hcp Ru(0001) roughened by 0.5 monolayer of its own atoms on random lattice sites and then with 7.9 O atoms per nm², deposited at random and annealed, mean of 2 samples, 101 Å² surface cell | PBEsol + Boltzmann transport (remark: the same calculation in r2SCAN missed its lab check) | 1 − p, with p the Fuchs specularity parameter (0 for specular reflection) 0.848 | (ρ − ρ_bulk)·d per surface of a thick film 6.10 μΩ cm nm
the reaction CHCHO* → CHCO* + H* on W(110) | harmonic transition-state theory on RPBE//rev-vdW-DF2 | log10(k_1/s⁻¹), forward step, T = 200 °C 8.7 | log10(k_1/s⁻¹), forward step, T = 300 °C 9.4 | log10(k_1/s⁻¹), forward step, T = 400 °C 10.0 | common logarithm of the rate constant of the back reaction in s⁻¹ per site, at 300 °C and unit coverages 2.3
AlCl on an otherwise clean Cu(111) surface, coverage 1.14 per nm², intact | rev-vdW-DF2 | minimum Al-Cu distance between adsorbate Al and surface Cu 2.41 Å
SiH2OCH(CH2N(CH3)2)(CH3)* → SiHOCH(CH2N(CH3)2)(CH3)* + H* on the Si-terminated NiSi2(111) surface | harmonic transition-state theory on r2SCAN+rVV10//rev-vdW-DF2 (remark: the same calculation in rev-vdW-DF2 missed its lab check on barriers) | log10(k_1/s⁻¹), forward step, T = 200 °C 2.6 | log10(k_1/s⁻¹), forward step, T = 300 °C 4.5 | log10(k_1/s⁻¹), forward step, T = 400 °C 5.8 | common logarithm of the rate constant of the back reaction in s⁻¹ per site, at 300 °C and unit coverages 6.2
a-HfO2 with an OH site density of 6.7 sites/nm², acetylacetone (enol) adsorbed, 1.19 nm² cell | transition-state theory on ωB97M-V//r2SCAN+rVV10 (remark: not checked against measurements; one patch of a glass that a learned potential made) | Arrhenius activation energy E_a,des for desorption of the intact molecule, T = 250 °C 1.39 eV | log10 of the first-order rate constant for molecular desorption in s⁻¹ at 150 °C 1.4 | log10 of the first-order rate constant for molecular desorption in s⁻¹ at 250 °C 4.6 | log10 of the first-order rate constant for molecular desorption in s⁻¹ at 350 °C 6.7 | log10 of the first-order rate constant for molecular desorption in s⁻¹ at 450 °C 8.2
underdense amorphous InGaZnO4 of density 5.24 g/cm³, Zn atom (neighbours O at 1.86, 1.90 and 2.11 Å; nearest metal Ga at 2.75 Å; 2.11 Å from the defect) at an O vacancy (charge +1; the missing O was bonded to 2 Ga and 1 Zn; nearest metals Ga at 1.8 Å, Ga at 1.8 Å, Zn at 2.1 Å, Zn at 2.9 Å and Zn at 3.6 Å) | LAK on r2SCAN geometries (remark: not checked against measurements; a learned potential made the glass; the structure isn't a minimum in HSE06; the isotropic part lacks core polarization; this form is never the stable one in HSE06) | a_iso(⁶⁷Zn) 8.7 MHz | ⁶⁷Zn hyperfine coupling A_xx (smallest-magnitude principal value) -1.4 MHz | principal value of A(⁶⁷Zn) with the second-largest magnitude 3.5 MHz | largest-magnitude principal value of the ⁶⁷Zn hyperfine tensor 23.9 MHz
WSi2 in I4/mmm, Pt migration by the vacancy mechanism, on Si's site, paired with a vacancy of Si | r2SCAN meta-GGA (remark: not checked against measurements; activation energies built on it missed their lab check) | E_m in the (001) plane 0.67 eV | upper limit on the migration energy for diffusion in all three dimensions 2.65 eV | energy of the highest solute–vacancy exchange transition state above the lowest-energy solute–vacancy pair 0.33 eV
the gas-phase dissociation TaH5⁻ → TaH4⁻ + H | ωB97M-V//ωB97X-D3(BJ) (remark: not checked against measurements) | E_diss at 0 K 2.74 eV